Relaxed structures from a DFT study of interstitial O near the interface of Al2O3 on 4H-SiC(0001)

They can include metastable forms and reference structures, such as a clean host or a free molecule. Learned potentials proposed many of the starting structures, and made any amorphous part.

A periodic cell (Al50C75H4O82Si75, charge -1, net moment 1 μB), relaxed in r2SCAN:
286
Lattice="11.0974 0 0 -0.4268 11.0892 0 0.2194 0.2714 24.2736" pbc="T T T"
C 8.175 0.789 0.13
C 4.265 4.394 0.109
C 5.607 9.615 0.143
C 10.324 3.106 0.207
C 7.298 3.726 0.217
C 6.495 6.634 0.172
C 3.441 7.494 0.167
C 0.431 8.193 0.176
C 8.689 8.903 0.242
C 0.015 0.117 0.291
C 5.167 1.491 0.3
C 2.204 2.318 0.342
C 1.298 5.242 0.389
C 9.453 5.968 0.434
C 2.58 10.433 0.359
Si 4.732 6.137 0.646
Si 6.922 8.39 0.714
Si 3.895 9.219 0.748
Si 6.486 0.25 0.787
Si 8.609 2.515 0.782
Si 5.59 3.242 0.82
Si 1.716 7.019 0.837
Si 0.865 9.903 0.816
Si 3.471 1.036 0.93
Si 0.448 1.852 0.872
Si 7.723 5.43 0.887
Si 8.987 10.677 0.88
Si 2.634 4.035 0.977
Si 9.916 7.689 0.984
Si 10.707 4.736 1.057
C 4.731 6.177 2.575
C 6.932 8.421 2.627
C 3.84 9.239 2.579
C 6.459 0.276 2.726
C 8.595 2.512 2.729
C 5.592 3.254 2.742
C 3.463 1.051 2.809
C 0.483 1.805 2.78
C 2.62 4.018 2.837
C 7.725 5.458 2.788
C 1.764 6.974 2.765
C 9.88 7.696 2.846
C 0.884 9.922 2.755
C 8.999 10.649 2.78
C 10.718 4.74 2.892
Si 5.161 7.948 2.917
Si 1.747 0.549 3.399
Si 9.861 1.291 3.394
Si 6.883 2.01 3.359
Si 3.904 2.77 3.424
Si 8.993 4.225 3.433
Si 6.006 4.988 3.363
Si 3.065 5.762 3.391
Si 8.151 7.192 3.398
Si 2.203 8.706 3.374
Si 10.293 9.433 3.419
Si 7.294 10.132 3.376
Si 4.324 10.873 3.375
Si 0.912 3.507 3.459
Si 0.07 6.477 3.459
O 4.812 8.193 4.447
C 1.754 0.544 5.305
C 9.864 1.287 5.304
C 6.876 2.007 5.281
C 3.899 2.757 5.32
C 0.914 3.503 5.342
C 9.004 4.235 5.328
C 6.009 4.985 5.291
C 3.07 5.738 5.312
C 0.071 6.466 5.344
C 8.158 7.203 5.311
C 2.211 8.69 5.314
C 10.301 9.426 5.317
C 7.298 10.123 5.296
C 4.316 10.861 5.305
C 5.196 7.908 5.764
Si 6.446 0.275 5.918
Si 3.465 1.024 5.928
Si 0.478 1.772 5.938
Si 8.573 2.508 5.932
Si 5.608 3.248 5.923
Si 2.626 4 5.941
Si 10.722 4.735 5.949
Si 7.723 5.475 5.932
Si 1.784 6.965 5.947
Si 9.876 7.7 5.938
Si 0.914 9.909 5.939
Si 9.009 10.646 5.927
Si 4.746 6.146 6.069
Si 6.941 8.433 6.054
Si 3.873 9.188 6.082
C 6.441 0.28 7.817
C 3.459 1.037 7.825
C 0.478 1.77 7.827
C 8.568 2.51 7.827
C 5.608 3.257 7.824
C 2.619 3.997 7.838
C 10.719 4.731 7.837
C 7.731 5.479 7.827
C 1.771 6.948 7.846
C 9.869 7.7 7.826
C 0.906 9.903 7.837
C 9.004 10.649 7.822
C 4.744 6.181 7.933
C 6.899 8.43 7.92
C 3.856 9.201 7.953
Si 5.174 1.527 8.442
Si 10.282 2.996 8.445
Si 10.718 11.129 8.449
Si 8.138 0.779 8.452
Si 2.188 2.272 8.456
Si 7.308 3.766 8.474
Si 4.323 4.463 8.504
Si 1.333 5.22 8.472
Si 9.441 5.98 8.461
Si 6.466 6.691 8.523
Si 3.461 7.444 8.521
Si 0.48 8.173 8.47
Si 8.599 8.928 8.499
Si 5.595 9.662 8.524
Si 2.588 10.426 8.518
C 5.171 1.54 10.318
C 10.268 2.981 10.327
C 9.454 5.995 10.336
C 10.722 11.114 10.337
C 8.118 0.773 10.351
C 2.191 2.276 10.369
C 7.314 3.785 10.397
C 4.322 4.465 10.391
C 1.329 5.201 10.381
C 6.467 6.69 10.406
C 3.456 7.435 10.415
C 0.486 8.159 10.371
C 8.587 8.933 10.37
C 5.59 9.654 10.429
C 2.594 10.428 10.41
Si 0.47 1.759 10.917
Si 8.553 2.493 10.911
Si 8.999 10.654 10.94
Si 6.408 0.299 11.011
Si 3.478 1.063 10.981
Si 5.614 3.249 10.967
Si 2.614 3.991 10.978
Si 10.69 4.719 10.956
Si 4.76 6.202 11.001
Si 1.748 6.912 11.001
Si 9.865 7.712 10.995
Si 6.881 8.415 11.049
Si 3.873 9.168 11.005
Si 0.898 9.884 10.982
Si 7.791 5.524 11.069
H 0.499 1.717 12.392
O 10.584 4.654 12.538
H 4.721 6.164 12.494
O 6.197 0.396 12.648
O 8.431 2.426 12.57
O 5.589 3.168 12.637
O 9.761 7.876 12.65
O 6.922 8.272 12.645
O 0.879 9.689 12.627
O 9.072 10.735 12.573
O 3.616 1.15 12.651
O 2.749 4.002 12.656
O 8.026 5.672 12.702
O 1.822 6.864 12.664
O 3.758 9.268 12.656
Al 4.263 10.86 13.532
Al 3.961 2.861 13.599
Al 8.132 7.418 13.598
Al 6.896 2.312 13.746
Al 9.328 4.122 13.659
Al 2.03 8.494 13.697
Al 10.184 9.428 13.719
Al 9.568 1.05 13.775
Al 2.563 5.431 13.938
O 10.315 2.635 14.142
O 10.5 11.132 14.419
O 7.965 1.013 14.627
O 5.078 1.859 14.647
O 7.714 3.747 14.588
O 8.714 8.899 14.641
O 2.724 10.167 14.621
O 3.926 4.369 14.743
O 2.925 7.101 14.727
O 2.046 1.732 14.84
O 0.486 8.733 14.78
O 1.256 4.586 14.943
Al 1.123 11.095 14.854
Al 0.703 2.843 15.044
O 9.737 5.251 15.04
O 5.198 10.389 15.128
O 7.591 6.82 15.258
Al 7.885 5.12 15.723
Al 6.686 11.167 15.804
Al 0.121 5.529 15.949
Al 3.864 9.602 16.077
Al 8.137 8.383 16.243
Al 4.718 1.394 16.299
Al 4.434 4.394 16.429
Al 2.878 7.169 16.485
O 10.984 2.425 16.622
O 1.014 6.891 16.609
Al 0.402 8.617 16.604
O 0.615 10.671 16.584
O 6.221 4.377 16.739
O 6.381 1.373 16.887
O 4.561 8.004 16.851
O 2.347 8.882 16.87
O 7.388 10.014 16.923
O 3.497 11.099 17.02
O 9.717 8.431 17.127
O 4.045 2.788 17.177
O 3.264 5.542 17.24
O 8.833 5.051 17.292
Al 0.251 0.95 17.5
O 0.301 4.746 17.592
Al 6.839 2.934 17.681
Al 9.992 3.594 17.706
O 7.294 7.468 17.749
Al 1.942 10.49 17.832
O 8.514 2.594 17.981
O 1.855 1.13 18.297
Al 1.852 5.207 18.348
Al 5.626 7.793 18.263
Al 8.592 6.422 18.358
O 10.096 0.229 18.478
Al 3.247 2.151 18.639
O 0.582 9 18.562
Al 7.168 10.332 18.716
Al 9.936 8.929 18.929
O 5.588 9.506 18.928
O 2.319 3.621 19.154
O 10.502 2.806 19.258
O 6.145 3.423 19.336
Al 9.17 1.498 19.377
O 9.812 7.151 19.395
O 2.57 10.075 19.397
O 7.378 0.839 19.536
O 4.567 1.133 19.488
O 5.364 6.438 19.516
O 1.728 6.479 19.59
O 8.322 9.363 19.625
O 8.084 5.457 19.749
Al 1.868 8.339 19.691
Al 4.249 10.359 19.75
Al 6.423 5.071 19.955
Al 0.886 3.074 20.086
O 3.597 8.277 20.335
Al 5.923 1.991 20.43
O 1.361 1.639 20.94
Al 9.351 6.213 20.909
O 9.656 1.077 21.121
Al 4.422 6.965 21.053
O 10.419 9.645 21.064
O 0.647 4.403 21.157
Al 1.463 6.067 21.433
Al 8.61 9.215 21.425
Al 0.221 0.301 21.51
O 4.371 2.609 21.508
O 1.499 8.293 21.484
O 4.498 10.379 21.528
O 3.403 5.568 21.584
O 8.262 7.416 21.641
O 7.203 2.295 21.789
O 6.431 5.126 21.781
O 10.819 6.72 21.817
O 5.757 7.897 21.826
Al 2.881 1.472 21.905
O 9.181 4.644 22.009
Al 2.915 9.358 21.953
O 7.315 10.35 21.952
O 2.018 10.877 22.112
Al 8.357 0.926 22.364
Al 7.616 3.912 22.523
Al 3.867 4.084 22.548
Al 6.896 6.782 22.52
Al -0.025 8.424 22.483
Al 5.776 9.607 22.463
Al 10.834 4.346 22.717
O 3.569 8.081 23.01
O 2.6 2.764 23.139
O 9.383 9.101 23.125
O 11.1 0.557 23.175
O 1.273 5.317 23.226
H 5.356 1.753 23.478
H 9.716 6.298 23.62

A periodic cell (Al50C75H4O82Si75, charge -2), relaxed in r2SCAN:
286
Lattice="11.0974 0 0 -0.4268 11.0892 0 0.2194 0.2714 24.2736" pbc="T T T"
C 8.18 0.78 0.118
C 4.28 4.404 0.139
C 3.414 7.453 0.118
C 5.604 9.652 0.086
C 10.318 3.058 0.23
C 7.309 3.711 0.226
C 6.511 6.61 0.176
C 0.441 8.167 0.225
C 8.679 8.882 0.212
C 2.579 10.44 0.193
C 0.049 0.071 0.281
C 5.167 1.491 0.306
C 2.201 2.308 0.371
C 1.292 5.205 0.381
C 9.462 5.947 0.433
Si 4.755 6.2 0.714
Si 3.937 9.15 0.739
Si 6.482 0.238 0.778
Si 8.599 2.492 0.802
Si 5.594 3.242 0.838
Si 6.834 8.363 0.75
Si 8.989 10.648 0.844
Si 0.45 1.814 0.89
Si 7.724 5.423 0.89
Si 1.721 6.983 0.855
Si 0.875 9.875 0.864
Si 3.485 1.029 0.952
Si 2.648 4.027 0.995
Si 9.9 7.673 0.99
Si 10.707 4.715 1.063
C 3.764 9.288 2.549
C 4.73 6.116 2.634
C 6.459 0.255 2.721
C 8.593 2.498 2.738
C 5.604 3.231 2.748
Si 5.151 7.947 2.739
C 6.979 8.425 2.651
C 9.01 10.65 2.749
C 3.458 1.051 2.805
C 0.482 1.783 2.787
C 2.611 4.007 2.845
C 7.726 5.449 2.794
C 1.776 6.949 2.77
C 9.888 7.676 2.843
C 0.883 9.907 2.764
C 10.715 4.719 2.894
Si 1.753 0.531 3.403
Si 9.861 1.276 3.387
Si 6.88 1.988 3.357
Si 3.909 2.769 3.417
Si 8.987 4.215 3.436
Si 6 4.97 3.377
Si 3.085 5.736 3.407
Si 0.078 6.463 3.448
Si 8.15 7.196 3.401
Si 2.208 8.7 3.372
Si 10.281 9.419 3.404
Si 7.309 10.109 3.364
Si 4.309 10.859 3.366
Si 0.911 3.49 3.455
O 4.813 8.26 4.346
C 1.758 0.534 5.307
C 9.868 1.276 5.302
C 6.881 1.993 5.283
C 3.902 2.748 5.317
C 0.916 3.489 5.342
C 9.009 4.223 5.332
C 6.024 4.965 5.301
C 3.066 5.724 5.32
C 0.076 6.453 5.339
C 8.169 7.188 5.314
C 2.208 8.675 5.306
C 10.302 9.417 5.309
C 7.306 10.123 5.289
C 4.318 10.862 5.297
C 5.205 7.9 5.659
Si 6.45 0.264 5.908
Si 3.472 1.016 5.922
Si 0.48 1.76 5.934
Si 8.577 2.497 5.927
Si 5.615 3.237 5.918
Si 2.63 3.99 5.936
Si 10.725 4.724 5.944
Si 7.728 5.466 5.931
Si 1.786 6.954 5.941
Si 9.879 7.688 5.927
Si 0.918 9.896 5.929
Si 9.01 10.636 5.919
Si 4.757 6.148 6.023
Si 6.938 8.421 6.014
Si 3.89 9.167 6.022
C 6.443 0.273 7.816
C 3.463 1.031 7.825
C 0.482 1.762 7.83
C 8.573 2.501 7.828
C 5.612 3.248 7.824
C 2.622 3.988 7.837
C 10.724 4.723 7.838
C 7.739 5.471 7.83
C 1.772 6.941 7.844
C 9.874 7.693 7.822
C 0.909 9.895 7.833
C 9.008 10.642 7.82
C 4.752 6.184 7.903
C 6.898 8.422 7.895
C 3.864 9.188 7.919
Si 8.139 0.771 8.447
Si 5.178 1.52 8.438
Si 10.285 2.989 8.443
Si 10.722 11.12 8.443
Si 2.193 2.265 8.453
Si 7.314 3.76 8.465
Si 4.329 4.465 8.483
Si 1.338 5.214 8.466
Si 9.446 5.974 8.456
Si 6.47 6.687 8.503
Si 3.468 7.44 8.499
Si 0.483 8.166 8.464
Si 8.596 8.92 8.482
Si 5.595 9.65 8.503
Si 2.598 10.414 8.5
C 5.174 1.537 10.32
C 10.27 2.979 10.334
C 9.461 5.993 10.335
C 10.724 11.11 10.336
C 8.117 0.769 10.352
C 2.195 2.273 10.373
C 7.32 3.783 10.391
C 4.325 4.465 10.378
C 1.334 5.199 10.379
C 6.472 6.684 10.395
C 3.458 7.43 10.403
C 0.488 8.156 10.37
C 8.585 8.929 10.361
C 5.588 9.643 10.416
C 2.599 10.425 10.407
Si 0.473 1.754 10.915
Si 8.552 2.49 10.909
Si 5.62 3.251 10.949
Si 8.997 10.65 10.931
Si 6.404 0.286 11.008
Si 3.483 1.063 10.984
Si 2.619 3.992 10.972
Si 10.697 4.72 10.953
Si 4.763 6.2 10.987
Si 1.752 6.91 10.994
Si 9.866 7.712 10.99
Si 6.88 8.41 11.035
Si 3.873 9.159 10.995
Si 0.899 9.879 10.977
Si 7.797 5.521 11.059
H 0.501 1.707 12.391
O 10.604 4.675 12.539
H 4.723 6.165 12.481
O 6.175 0.353 12.642
O 8.42 2.434 12.573
O 5.605 3.192 12.625
O 9.757 7.886 12.649
O 6.92 8.266 12.636
O 0.868 9.682 12.625
O 9.067 10.741 12.568
O 3.626 1.164 12.663
O 2.757 4.016 12.657
O 8.043 5.663 12.699
O 1.822 6.866 12.664
O 3.741 9.256 12.653
Al 4.239 10.841 13.505
Al 3.994 2.909 13.588
Al 8.136 7.43 13.589
Al 9.335 4.165 13.654
Al 2.001 8.505 13.703
Al 10.17 9.453 13.713
Al 9.558 1.078 13.755
Al 6.901 2.372 13.769
Al 2.544 5.453 13.94
O 10.309 2.661 14.127
O 10.485 11.156 14.414
O 7.958 1.044 14.623
O 7.73 3.783 14.61
O 8.702 8.918 14.638
O 2.703 10.18 14.622
O 5.122 1.956 14.66
O 3.927 4.42 14.745
O 2.876 7.117 14.75
O 0.463 8.771 14.802
O 2.029 1.741 14.871
Al 1.096 11.111 14.887
Al 0.687 2.854 15.044
O 1.253 4.597 14.968
O 9.753 5.273 15.051
O 5.152 10.462 15.148
O 7.602 6.834 15.249
Al 7.92 5.153 15.748
Al 6.675 11.2 15.792
Al 0.123 5.534 15.99
Al 3.824 9.636 16.092
Al 8.122 8.401 16.24
Al 4.731 1.414 16.278
Al 4.433 4.432 16.433
Al 2.837 7.195 16.51
O 10.936 2.439 16.612
O 0.975 6.92 16.647
Al 0.359 8.643 16.63
O 0.576 10.726 16.618
O 6.226 4.41 16.763
O 4.522 8.018 16.848
O 6.393 1.408 16.902
O 2.312 8.92 16.871
O 7.354 10.03 16.899
O 3.465 11.149 17.033
O 4.046 2.815 17.153
O 9.682 8.472 17.158
O 8.885 5.107 17.318
O 3.243 5.562 17.278
Al 0.21 1.004 17.563
O 0.336 4.737 17.639
Al 6.827 2.974 17.719
Al 10.02 3.611 17.745
O 7.255 7.459 17.721
Al 1.901 10.496 17.861
O 8.512 2.674 18.088
O 1.833 1.163 18.346
Al 5.595 7.79 18.264
Al 1.865 5.204 18.428
Al 8.619 6.511 18.375
O 9.615 11.265 18.495
Al 3.271 2.158 18.602
O 0.567 9.078 18.581
Al 7.108 10.333 18.686
O 5.516 9.523 18.87
Al 9.887 9.11 18.986
O 10.631 2.63 19.192
O 2.362 3.596 19.209
Al 9.127 1.49 19.392
O 6.131 3.486 19.364
O 9.821 7.251 19.426
O 2.617 10.104 19.397
O 7.361 0.839 19.529
O 4.598 1.207 19.458
O 5.33 6.492 19.565
O 8.16 9.287 19.583
O 1.664 6.462 19.692
Al 4.271 10.48 19.674
O 8.106 5.523 19.759
Al 1.758 8.426 19.807
Al 6.436 5.15 19.968
Al 0.987 2.867 20.104
Al 5.892 2.07 20.469
O 3.416 8.194 20.465
O 10.195 9.796 20.819
Al 9.419 6.282 20.927
O 1.485 1.392 21
O 9.605 1.23 21.183
O 0.643 4.193 21.181
Al 4.345 6.962 21.19
Al 1.495 5.807 21.447
Al 8.565 9.201 21.383
O 4.523 10.339 21.427
Al 11.127 0.299 21.476
O 1.333 9.016 21.493
O 4.388 2.556 21.58
O 3.389 5.447 21.571
O 11.002 6.812 21.748
O 8.283 7.42 21.683
O 7.183 2.353 21.787
O 6.437 5.155 21.784
O 5.733 7.92 21.867
O 7.329 10.39 21.909
O 9.232 4.688 22.008
Al 3.001 9.347 21.981
Al 2.935 1.458 22.098
Al 8.263 0.972 22.389
Al 5.814 9.654 22.44
Al 7.636 3.972 22.541
Al 3.914 4.056 22.613
Al 6.897 6.8 22.553
Al 0.04 8.44 22.593
Al 10.824 4.2 22.749
O 3.387 7.86 22.915
O 2.657 10.961 22.925
O 0.349 0.423 23.125
O 9.451 9.151 23.055
O 2.563 2.818 23.158
O 1.22 5.243 23.223
H 5.358 1.75 23.486
H 9.727 6.265 23.619

A periodic cell (Al50C75H4O82Si75, charge -2), relaxed in r2SCAN:
286
Lattice="11.0974 0 0 -0.4268 11.0892 0 0.2194 0.2714 24.2736" pbc="T T T"
C 8.168 0.768 0.12
C 7.335 3.702 0.146
C 4.239 4.421 0.102
C 10.329 3.062 0.223
C 6.486 6.678 0.154
C 3.416 7.492 0.184
C 0.429 8.189 0.211
C 8.676 8.897 0.25
C 5.572 9.623 0.169
C 0.046 0.08 0.296
C 5.171 1.514 0.279
C 2.574 10.461 0.279
C 2.201 2.321 0.382
C 1.279 5.221 0.381
C 9.439 5.952 0.401
Si 4.736 6.17 0.658
Si 6.465 0.257 0.801
Si 8.598 2.502 0.757
Si 5.618 3.321 0.808
Si 6.883 8.382 0.754
Si 0.452 1.829 0.896
Si 7.656 5.41 0.874
Si 1.706 6.997 0.858
Si 3.911 9.179 0.871
Si 0.861 9.882 0.884
Si 8.986 10.662 0.856
Si 3.499 1.067 0.97
Si 2.64 4.045 0.988
Si 9.893 7.665 0.985
Si 10.687 4.73 1.054
C 4.614 6.313 2.512
C 6.465 0.271 2.722
C 8.589 2.505 2.722
C 5.586 3.174 2.704
C 6.892 8.407 2.705
C 3.457 1.046 2.82
C 0.481 1.788 2.79
C 2.628 4.015 2.848
Si 5.966 5.007 2.794
C 7.783 5.461 2.754
C 1.721 6.956 2.769
C 9.862 7.693 2.841
C 3.872 9.201 2.754
C 0.902 9.91 2.778
C 9.013 10.649 2.758
C 10.714 4.719 2.886
Si 5.149 7.911 3.321
Si 1.751 0.543 3.409
Si 9.854 1.29 3.392
Si 6.871 2.012 3.357
Si 3.935 2.772 3.429
Si 8.979 4.227 3.429
Si 3.058 5.771 3.388
Si 0.042 6.462 3.45
Si 8.144 7.16 3.4
Si 2.181 8.671 3.398
Si 10.287 9.421 3.409
Si 7.3 10.129 3.365
Si 4.334 10.9 3.392
Si 0.917 3.503 3.454
O 5.586 5.341 4.391
C 1.76 0.538 5.311
C 9.869 1.28 5.304
C 6.887 1.995 5.29
C 3.916 2.763 5.329
C 0.924 3.493 5.342
C 9.023 4.222 5.334
C 3.05 5.734 5.319
C 0.057 6.456 5.341
C 8.151 7.179 5.312
C 5.167 7.918 5.276
C 2.185 8.671 5.307
C 10.295 9.418 5.31
C 7.307 10.129 5.283
C 4.322 10.883 5.299
C 6.061 4.936 5.668
Si 6.46 0.272 5.911
Si 3.474 1.031 5.924
Si 0.481 1.768 5.934
Si 8.58 2.503 5.933
Si 2.636 4.004 5.936
Si 10.731 4.722 5.945
Si 1.768 6.948 5.947
Si 9.861 7.688 5.928
Si 6.866 8.407 5.917
Si 3.898 9.154 5.922
Si 0.908 9.9 5.928
Si 9.006 10.642 5.916
Si 5.618 3.183 6.011
Si 7.792 5.467 6.009
Si 4.746 6.215 5.997
C 6.445 0.276 7.816
C 3.467 1.032 7.823
C 0.484 1.765 7.83
C 8.576 2.504 7.838
C 2.625 3.994 7.839
C 10.726 4.725 7.844
C 1.757 6.945 7.848
C 9.864 7.694 7.821
C 6.867 8.417 7.827
C 3.885 9.166 7.837
C 0.908 9.895 7.825
C 9.005 10.644 7.814
C 5.613 3.23 7.89
C 7.76 5.475 7.884
C 4.721 6.24 7.903
Si 8.14 0.773 8.448
Si 10.288 2.991 8.448
Si 8.574 8.917 8.448
Si 10.722 11.122 8.438
Si 5.176 1.511 8.465
Si 2.196 2.268 8.453
Si 7.32 3.759 8.493
Si 4.329 4.491 8.475
Si 1.338 5.216 8.469
Si 9.456 5.978 8.481
Si 6.454 6.697 8.492
Si 3.453 7.452 8.5
Si 0.472 8.169 8.459
Si 5.595 9.646 8.473
Si 2.609 10.404 8.459
C 5.173 1.53 10.336
C 10.273 2.98 10.338
C 8.571 8.927 10.336
C 10.724 11.109 10.33
C 8.116 0.77 10.352
C 2.198 2.273 10.374
C 7.324 3.784 10.412
C 4.326 4.478 10.376
C 1.334 5.201 10.383
C 9.469 5.996 10.353
C 6.467 6.691 10.388
C 3.445 7.445 10.403
C 0.48 8.159 10.363
C 5.582 9.642 10.394
C 2.606 10.417 10.375
Si 0.475 1.753 10.915
Si 8.556 2.489 10.914
Si 8.995 10.647 10.92
Si 6.404 0.281 11.006
Si 3.482 1.055 10.979
Si 5.618 3.254 10.95
Si 2.622 3.995 10.969
Si 10.701 4.72 10.963
Si 4.757 6.213 10.981
Si 1.744 6.916 10.992
Si 9.86 7.719 10.981
Si 6.873 8.413 11.024
Si 3.871 9.162 10.988
Si 0.903 9.878 10.962
Si 7.794 5.529 11.062
H 0.502 1.701 12.391
O 10.605 4.663 12.548
H 4.716 6.184 12.476
O 6.184 0.346 12.642
O 8.432 2.423 12.58
O 5.601 3.188 12.627
O 9.751 7.901 12.639
O 6.917 8.281 12.626
O 3.747 9.262 12.644
O 0.881 9.687 12.612
O 9.07 10.735 12.558
O 3.62 1.15 12.66
O 2.759 4.012 12.656
O 8.032 5.682 12.701
O 1.813 6.868 12.662
Al 4.244 10.84 13.502
Al 3.992 2.901 13.585
Al 8.128 7.434 13.579
Al 9.342 4.146 13.661
Al 2.002 8.502 13.693
Al 10.166 9.454 13.703
Al 9.558 1.071 13.75
Al 6.901 2.361 13.765
Al 2.542 5.443 13.939
O 10.312 2.649 14.142
O 10.484 11.15 14.41
O 7.96 1.036 14.622
O 7.73 3.776 14.604
O 8.7 8.921 14.631
O 2.706 10.168 14.618
O 5.119 1.94 14.653
O 3.927 4.409 14.745
O 2.874 7.107 14.744
O 0.464 8.777 14.792
O 2.032 1.725 14.874
Al 1.095 11.095 14.88
O 1.254 4.584 14.973
O 9.754 5.267 15.045
Al 0.693 2.839 15.054
O 5.156 10.45 15.144
O 7.607 6.833 15.246
Al 7.927 5.15 15.736
Al 6.675 11.191 15.789
Al 0.12 5.522 15.99
Al 3.822 9.627 16.08
Al 8.132 8.4 16.232
Al 4.73 1.406 16.273
Al 4.434 4.423 16.431
Al 2.831 7.185 16.503
O 10.947 2.423 16.627
O 0.966 6.915 16.637
Al 0.36 8.642 16.622
O 0.581 10.715 16.616
O 6.228 4.401 16.761
O 4.523 8.01 16.831
O 6.393 1.402 16.895
O 2.309 8.908 16.864
O 7.359 10.024 16.898
O 3.466 11.139 17.023
O 4.044 2.805 17.149
O 9.689 8.474 17.154
O 8.891 5.093 17.307
O 3.241 5.554 17.275
Al 0.222 0.985 17.571
O 0.337 4.728 17.642
Al 6.835 2.963 17.713
O 7.271 7.459 17.712
Al 10.027 3.596 17.756
Al 1.91 10.481 17.857
O 8.52 2.659 18.091
Al 5.609 7.785 18.227
O 1.842 1.142 18.358
Al 1.866 5.194 18.427
Al 8.635 6.503 18.357
O 9.642 11.242 18.522
Al 3.273 2.148 18.599
O 0.57 9.087 18.598
Al 7.111 10.317 18.684
O 5.522 9.502 18.869
Al 9.89 9.101 18.995
O 10.634 2.618 19.212
O 2.365 3.583 19.208
Al 9.13 1.469 19.398
O 6.132 3.479 19.355
O 9.831 7.247 19.407
O 2.655 10.07 19.372
O 7.372 0.817 19.514
O 4.601 1.202 19.453
O 5.337 6.473 19.519
O 8.167 9.292 19.598
O 8.121 5.52 19.737
O 1.672 6.463 19.678
Al 4.292 10.479 19.675
Al 1.763 8.437 19.82
Al 6.46 5.139 19.949
Al 0.997 2.852 20.118
Al 5.869 2.078 20.471
O 3.394 8.176 20.521
Al 9.438 6.29 20.912
O 10.187 9.744 20.89
O 1.494 1.368 21.018
Al 4.387 6.931 21.093
O 9.601 1.189 21.193
O 0.669 4.194 21.181
Al 1.494 5.826 21.437
Al 8.521 9.2 21.407
O 4.52 10.349 21.43
Al 11.13 0.278 21.491
O 1.345 9.083 21.498
O 4.362 2.563 21.572
O 3.393 5.48 21.566
O 11.023 6.855 21.724
O 8.289 7.412 21.668
O 7.174 2.337 21.754
O 6.467 5.16 21.761
O 5.726 7.901 21.82
O 7.273 10.379 21.945
O 9.264 4.701 21.967
Al 3.009 9.367 22.005
Al 2.942 1.435 22.132
Al 8.246 0.967 22.392
Al 7.678 3.951 22.495
Al 6.896 6.811 22.539
Al 5.766 9.609 22.488
Al 3.868 4.062 22.607
Al 0.013 8.501 22.564
Al 10.835 4.209 22.747
O 3.456 8.02 23.024
O 2.727 10.955 23.011
O 0.384 0.368 23.138
O 9.388 9.151 23.094
O 2.546 2.801 23.165
O 1.228 5.261 23.214
H 5.357 1.717 23.46
H 9.754 6.284 23.59
